PBEsol run on ordered CsNa1.5Li0.5As (Pm, No. 6) (remark: doubtful: the gap is so narrow that the bands may be inverted) finished: hole effective mass (harmonic mean over directions) = 0.944 m_e
LAK run on BaSn2O3 (Imma, No. 74) finished: hole effective mass (harmonic mean over directions) = 0.397 m_e
r2SCAN run on Ba2Mg2P2O (I4/mmm) finished: hole effective mass (harmonic mean over directions) = 0.703 m_e
vdW-DF3-opt1 run on Mg3HfZr2Ir3Al3 (Imm2, No. 44) (remark: doubtful) finished: hole effective mass (harmonic mean over directions) = 0.616 m_e
PBEsol run on GaAl4As5 (I-4) finished: hole effective mass (harmonic mean over directions) = 0.205 m_e, Hill shear modulus = 40.15 GPa, VRH-averaged elastic modulus E = 101.5 GPa, ν_H = 0.264, H_V (empirical estimate) = 6.063 GPa
MS-PBEl run on ordered Cs0.5K0.5LaO2 (P-6m2, No. 187) (remark: doubtful) finished: hole effective mass (harmonic mean over directions) = 1.896 m_e
GLLB-SC run on SrSnTe2 (Cm, No. 8) finished: hole effective mass (harmonic mean over directions) = 0.184 m_e
PBEsol+U run on BaPBiO6 (P312, No. 149) (remark: doubtful) finished: hole effective mass (harmonic mean over directions) = 4.543 m_e
OFR2 run on Cu2CaGeSe4 (I-42m, No. 121) finished: hole effective mass (harmonic mean over directions) = 0.735 m_e
r2SCAN run on BaGaPO (P3m1, No. 156) finished: hole effective mass (harmonic mean over directions) = 0.258 m_e
TASK run on CoSiO3 (Pmma, No. 51) (remark: doubtful) finished: hole effective mass (harmonic mean over directions) = 3.894 m_e
PBEsol run on K2HfTeO6 (Fm-3m) (remark: doubtful) finished: hole effective mass (harmonic mean over directions) = 1.407 m_e
rMGGAC run on Li5PS (P4/mmm, No. 123) finished: hole effective mass (harmonic mean over directions) = 0.498 m_e
rVV10 run on Cd3GeI8 (R-3m, No. 166) finished: hole effective mass (harmonic mean over directions) = 1.030 m_e, Hill shear modulus = 9.00 GPa, VRH-averaged elastic modulus E = 23.44 GPa, c11 = 39.56 GPa, c12 = 15.73 GPa, c13 = 11.16 GPa
WC run on CsInC2S6 (R-3) finished: hole effective mass (harmonic mean over directions) = 1.402 m_e
r2SCAN run on K2Na2TiTe4 (C222, No. 21) finished: hole effective mass (harmonic mean over directions) = 0.923 m_e